Computed values

* amorphous-phase In2O3, O atom (bonded to 4 In at 2.05 to 2.57 Å), pristine, quenched model 6: LAK on r2SCAN geometries (remark: such values missed their lab check; a learned potential made the glass) ¹⁷O quadrupole coupling constant (C_Q) 2.83 MHz
* a-In-Ga-O (cation ratio In:Ga = 2:1), O atom (bonded to 2 In and 2 Ga at 1.97 to 2.18 Å), pristine, quenched model 3: LAK on r2SCAN geometries (remark: such values missed their lab check; a learned potential made the glass) ¹⁷O quadrupole coupling constant (C_Q) -2.05 MHz
* amorphous oxide with a metal composition of In:Ga:Zn = 2:1:2, O atom (bonded to 2 In and 1 Ga; 3.09 Å from the defect) at an O vacancy (charge +2; the missing O was bonded to 2 In and 1 Ga; nearest metals Ga at 2.0 Å, In at 2.4 Å, In at 2.4 Å, Zn at 3.1 Å and Ga at 3.3 Å): HSE06 on r2SCAN geometries (remark: such values missed their lab check; a learned potential made the glass) ¹⁷O quadrupole coupling constant (C_Q) 5.36 MHz
* amorphous oxide with a metal composition of In:Ga:Zn = 2:3:1, O atom (bonded to 2 In and 2 Ga at 1.86 to 2.47 Å), pristine, quenched model 8: LAK on r2SCAN geometries (remark: such values missed their lab check; a learned potential made the glass) ¹⁷O quadrupole coupling constant (C_Q) -2.94 MHz
* a-In-Ga-O (cation ratio In:Ga = 1:2), O atom (bonded to 3 In and 1 Ga; 2.56 Å from the defect) at an O vacancy (charge +2; the missing O was bonded to 1 In and 2 Ga; nearest metals Ga at 1.8 Å, In at 2.1 Å, Ga at 2.6 Å, Ga at 3.2 Å and In at 3.3 Å): LAK on r2SCAN geometries (remark: such values missed their lab check; a learned potential made the glass; includes a lasting rearrangement of the glass) ¹⁷O quadrupole coupling constant (C_Q) -3.65 MHz
* a-In-Ga-O (cation ratio In:Ga = 1:5), O atom (bonded to 1 In and 2 Ga; 1.86 Å from the defect) at interstitial H (charge +1; as a hydroxyl; nearest metals Ga at 2.4 Å, Ga at 2.6 Å, Ga at 2.7 Å, In at 2.8 Å and In at 2.9 Å): LAK on r2SCAN geometries (remark: such values missed their lab check; a learned potential made the glass) ¹⁷O quadrupole coupling constant (C_Q) -4.53 MHz
* a-In-Ga-O (cation ratio In:Ga = 1:1), O atom (bonded to 2 In and 2 Ga; 3.45 Å from the defect) at interstitial H (charge -1; as H on metal; nearest metals In at 1.8 Å, Ga at 2.9 Å, Ga at 3.0 Å, Ga at 3.2 Å and Ga at 3.3 Å): LAK on r2SCAN geometries (remark: such values missed their lab check; a learned potential made the glass; usually not the lowest form at this charge) ¹⁷O quadrupole coupling constant (C_Q) -3.42 MHz
* a-In-Zn-O (cation ratio In:Zn = 1:3), O atom (bonded to 2 In and 2 Zn; 3.52 Å from the defect) at interstitial H (charge +1; as a hydroxyl; nearest metals Zn at 2.2 Å, Zn at 2.5 Å, In at 2.7 Å, In at 2.8 Å and Zn at 2.8 Å): HSE06 on r2SCAN geometries (remark: such values missed their lab check; a learned potential made the glass) ¹⁷O quadrupole coupling constant (C_Q) -4.23 MHz
* a-InGaZnO4 obtained at a quenching rate of 3 K ps⁻¹, O atom (bonded to 1 Ga and 3 Zn at 1.87 to 2.05 Å), pristine, quenched model 6: r2SCAN with semicore states (remark: such values missed their lab check; a learned potential made the glass) ¹⁷O quadrupole coupling constant (C_Q) -2.86 MHz
* amorphous oxide with a metal composition of In:Ga:Zn = 3:2:1, O atom (bonded to 3 In and 1 Zn; 3.24 Å from the defect) at an O vacancy holding one H (charge +1; as H on metal; the missing O was bonded to 2 In, 1 Ga and 1 Zn; nearest metals In at 2.0 Å, In at 2.1 Å, Ga at 2.7 Å, Zn at 2.9 Å and Zn at 3.0 Å): HSE06 on r2SCAN geometries (remark: such values missed their lab check; a learned potential made the glass; the sign means little, as η is near 1) ¹⁷O quadrupole coupling constant (C_Q) -3.34 MHz
* amorphous oxide with a metal composition of In:Ga:Zn = 1:4:1, O atom (bonded to 1 In, 1 Ga and 1 Zn; 2.64 Å from the defect) at interstitial H (charge -1; as H on metal; nearest metals Ga at 1.6 Å, Ga at 1.8 Å, Zn at 2.8 Å, Ga at 3.1 Å and In at 3.2 Å): HSE06 on r2SCAN geometries (remark: such values missed their lab check; a learned potential made the glass; usually not the lowest form at this charge; the sign means little, as η is near 1) ¹⁷O quadrupole coupling constant (C_Q) 5.32 MHz
* amorphous In-Ga-Zn oxide (In:Ga:Zn = 10:1:1), O atom (bonded to 4 In at 2.12 to 2.27 Å) (the lower in coupling of 2 such), defect-free, quenched sample 7: LAK on r2SCAN geometries (remark: such values missed their lab check; a learned potential made the glass) ¹⁷O quadrupole coupling constant (C_Q) -2.57 MHz